Simulation summary

Task: estimate the r2SCAN+D4 result for Hg4SeTe3 (space group R3m) (-4.5% biaxial strain in the (0001) plane).
Answer: energy relative to the unstrained cell 32.93 meV/atom and mean in-plane stress, positive in tension -3.501 GPa

Q: What does DFT (PBEsol) give for GeSi<sub>3</sub>Sn<sub>2</sub> (space group Imm2, #44) (+1.5% biaxial strain in the (001) plane)?
A: The energy relative to the unstrained cell is 3.738 meV/atom and the mean in-plane stress, positive in tension is 1.614 GPa.

Task: estimate the DFT (PBEsol) result for orthorhombic LaScO3 (space group Pnma) (-1.5% uniaxial strain along [001]).
Answer: energy relative to the unstrained cell 1.895 meV/atom and uniaxial stress, positive in tension -3.048 GPa

Task: estimate the DFT (PBEsol) result for ScInN2 (space group R-3m) (-3.6% biaxial strain in the (0001) plane, other dimensions held).
Answer: energy relative to the unstrained cell 53.63 meV/atom and mean in-plane stress, positive in tension -21.42 GPa

Task: estimate the PET-OMat-S (machine-learned potential) result for PbSnTe<sub>2</sub> (space group P4/mmm, #123) (+1.6% uniaxial strain along [001]).
Answer: energy relative to the unstrained cell 2.480 meV/atom and uniaxial stress, positive in tension 1.389 GPa

Task: estimate the MACE-MPA-0 (machine-learned potential) result for GaSiV<sub>6</sub> (space group Pm-3, #200) (+3% biaxial strain in the (001) plane, other dimensions held).
Answer: energy relative to the unstrained cell 20.95 meV/atom and mean in-plane stress, positive in tension 8.072 GPa

Q: What does hybrid DFT (HSE06) give for CuAlCl4 (copper aluminum chloride) (space group P2/m, monoclinic) (+2.4% uniaxial strain along [100], other dimensions held) (remark: doubtful: it includes the strain energy of another functional's geometry)?
A: The energy relative to the unstrained cell is -4.323 meV/atom.

Task: estimate the PET-OMAD-S (machine-learned potential) result for Al<sub>10</sub>Co<sub>3</sub>PtRh (space group Pm, #6) (+2.25% biaxial strain in the (001) plane, other dimensions held).
Answer: energy relative to the unstrained cell 13.29 meV/atom and mean in-plane stress, positive in tension 5.775 GPa